DFT results

## the reaction CH3C(C)CCH3* + O* → CH3C(C)CCH2* + OH* on Ru(0001)
r2SCAN+rVV10//rev-vdW-DF2 results
remark: the same calculation in rev-vdW-DF2 missed its lab check
activation barrier from the separately adsorbed reactants: 1.42 eV

## surface step RhH* + H* → Rh* + H2* on a Rh(111) surface
optB88-vdW//rev-vdW-DF2 results
remark: the same calculation in rev-vdW-DF2 missed its lab check
activation barrier from the separately adsorbed reactants: 0.68 eV

## reaction Mo(N(CH3)2)* + O* → Mo(CH3NCH2)* + OH* on Mo(321)
r2SCAN+rVV10//rev-vdW-DF2 results
remark: the same calculation in rev-vdW-DF2 missed its lab check
activation barrier from the separately adsorbed reactants: 1.34 eV

## surface step CH2CHCH* + O* → CH2CHC* + OH* on the (111) face of iridium
optB88-vdW//rev-vdW-DF2 results
remark: the same calculation in rev-vdW-DF2 missed its lab check
activation barrier from the separately adsorbed reactants: 1.36 eV